First-principles data

r2SCAN+rVV10 run on SnTiS₄ in C2/m finished: occupied S 3p band centre relative to E_F = -2.52 eV
r2SCAN meta-GGA run on IrRu₂ in Cmcm finished: Bader volume averaged over Ru sites = 13.0 Å3, Bader volume averaged over Ir sites = 15.1 Å3
r2SCAN+rVV10 run on AuRbGeS₃ in C2/m finished: size of the Ge NMR quadrupolar coupling C_Q = 33.2 MHz, maximum germanium nuclear quadrupole resonance (NQR) frequency = 5.08 MHz
r2SCAN+rVV10 run on BiClF₈ in P1̄ finished: ΔH_f = -1.51 eV/atom
r2SCAN meta-GGA run on ordered Sr₃.₅Ca₀.₅PdO₆ in R32 finished: mean Bader effective charge Q_B of Sr = 1.58 e, mean Bader effective charge Q_B of Ca = 1.52 e, mean Bader effective charge Q_B of Pd = 1.33 e, mean Bader effective charge Q_B of O = -1.27 e
r2SCAN meta-GGA run on Ba2Pd4SnAs3 in P-4m2 finished: Bader volume averaged over Ba sites = 24.6 Å3, Bader volume averaged over Pd sites = 20.6 Å3, Bader volume averaged over Sn sites = 21.8 Å3, Bader volume averaged over As sites = 21.8 Å3
r2SCAN meta-GGA run on In₂Zn₂Ag₅ in P1̄ finished: plasma frequency ω_p = 6.80 eV, root-mean-square Fermi velocity = 11.4 ×10⁵ m/s, resistivity–mean free path product (ρλ) = 12.8 ×10⁻¹⁶ Ω m², minimum plasma frequency = 6.40 eV, largest intraband plasma frequency = 7.31 eV, ρ_0λ along the best axis = 11.0 ×10⁻¹⁶ Ω m²
r2SCAN meta-GGA run on Cs₂UO₉P₂ in Pmmn finished: P 3p orbital occupancy per atom = 1.1, mean energy of the filled phosphorus 3p states measured from the valence band edge = -4.90 eV, O 2p orbital occupancy per atom = 4.8, mean energy of the filled oxygen 2p states measured from the valence band edge = -2.52 eV